## w-AlN, technetium substituting for aluminum (Tc_Al), charge -1, spin 5/2, about C3v symmetry, nucleus: N with 4 Al at 1.89 to 1.90 Å, 3.16 Å from the atom with the most spin
r2SCAN on HSE06 geometries results
remark: in a test radical the isotropic part was over 25% off the all-electron value
isotropic ¹⁴N hyperfine coupling a: 2.55 MHz
axial ¹⁴N hyperfine coupling b (A∥ = a + 2b): 0.37 MHz

## wurtzite GaN (P63mc), indium substituting for gallium neighboring manganese substituting for gallium (In_Ga–Mn_Ga), charge -1, spin 5/2, about Cs symmetry, nucleus: N with 2 Ga at 1.88 to 1.89 Å, 1 Mn at 2.06 Å and 1 In at 2.08 Å, 2.06 Å from the atom with the most spin
DD-PBE0 on HSE06 geometries results
isotropic ¹⁴N hyperfine coupling a: 1.59 MHz
axial ¹⁴N hyperfine coupling b (A∥ = a + 2b): 0.34 MHz
quadrupole coupling eQVzz/h of ¹⁴N: -1.39 MHz
net spin on the atom (in its Voronoi cell): 0.077 electrons

## h-BN, aluminum substituting for boron neighboring a boron antisite on the nitrogen site (Al_B–B_N), at the measured lattice, charge +3, spin 1/2, about Cs symmetry, nucleus: N with 4 B at 1.54 to 1.57 Å, 1.57 Å from the atom with the most spin
r2SCAN on HSE06 geometries results
remark: in a test radical the isotropic part was over 25% off the all-electron value
isotropic ¹⁴N hyperfine coupling a: 6.53 MHz
axial ¹⁴N hyperfine coupling b (A∥ = a + 2b): 1.75 MHz

## 4H-SiC (P63mc), Cl on C's site next to N on C's site, 4H polytype, charge +1, spin 1/2, on the hexagonal site of C and the hexagonal site of C, about C1 symmetry, nucleus: N with 3 Si at 1.75 to 1.78 Å, part of the defect, 5.06 Å from the atom with the most spin
DD-PBE0 on HSE06 geometries results
isotropic ¹⁴N hyperfine coupling a: 0.26 MHz
axial ¹⁴N hyperfine coupling b (A∥ = a + 2b): 0.06 MHz
quadrupole coupling eQVzz/h of ¹⁴N: -2.12 MHz
net spin on the atom (in its Voronoi cell): 0.002 electrons

## beta-Si3N4 (P63/m), aluminum substituting for silicon neighboring titanium substituting for silicon (Al_Si–Ti_Si), charge 0, spin 1/2, about C1 symmetry, nucleus: N with 2 Si at 1.77 Å and 1 Al at 1.90 Å, with the most spin
r2SCAN on HSE06 geometries results
remark: in a test radical the isotropic part was over 25% off the all-electron value
isotropic ¹⁴N hyperfine coupling a: 38.7 MHz
axial ¹⁴N hyperfine coupling b (A∥ = a + 2b): 30.3 MHz

## rock salt MgO, nitrogen substituting for oxygen neighboring nitrogen substituting for oxygen (N_O–N_O), charge +3, spin 1/2, about C2v symmetry, nucleus: N with 1 N at 1.19 Å and 6 Mg at 2.17 to 2.54 Å, part of the defect and with the most spin
HSE06 hybrid DFT results
isotropic ¹⁴N hyperfine coupling a: 8.50 MHz
axial ¹⁴N hyperfine coupling b (A∥ = a + 2b): 26.5 MHz
quadrupole coupling eQVzz/h of ¹⁴N: 3.73 MHz
field-gradient asymmetry η: 0.21
net spin on the atom (in its Voronoi cell): 0.454 electrons
net s spin on the atom (in its PAW sphere): 0.008 electrons

## Si2N2O (Cmc21), aluminum substituting for silicon neighboring aluminum substituting for silicon (Al_Si–Al_Si), charge -1, spin 1/2, about C1 symmetry, nucleus: N with 1 Si at 1.73 Å and 2 Al at 1.87 to 1.88 Å, with the most spin
PBEsol on HSE06 geometries results
isotropic ¹⁴N hyperfine coupling a: 13.9 MHz
axial ¹⁴N hyperfine coupling b (A∥ = a + 2b): 28.9 MHz
quadrupole coupling eQVzz/h of ¹⁴N: 3.99 MHz
net spin on the atom (in its Voronoi cell): 0.637 electrons

## zinc-blende GaAs (F-43m), N on As's site next to interstitial H, charge 0, spin 1/2, about C3v symmetry, nucleus: N with 1 H at 1.04 Å and 3 Ga at 2.05 Å, part of the defect, 3.23 Å from the atom with the most spin
PBEsol on HSE06 geometries results
isotropic ¹⁴N hyperfine coupling a: 51.1 MHz
axial ¹⁴N hyperfine coupling b (A∥ = a + 2b): 2.78 MHz
quadrupole coupling eQVzz/h of ¹⁴N: -0.09 MHz
net spin on the atom (in its Voronoi cell): 0.059 electrons